Simulation summary

We ran r²SCAN+rVV10 on LaAgMgTe$_3$ (space group P2$_1$/m, no. 11) and found that its average second-order on-site IFC of Ag atoms is 62 N/m, its average second-order on-site IFC of La atoms is 87 N/m, its average second-order on-site IFC of Mg atoms is 45 N/m and its average second-order on-site IFC of Te atoms is 80 N/m.
When epsilon-VO(PO$_4$) (space group Cc, no. 9) is calculated with DFT-r2SCAN, the average second-order on-site IFC of V atoms is 629 N/m, the average second-order on-site IFC of P atoms is 938 N/m and the average second-order on-site IFC of O atoms is 347 N/m.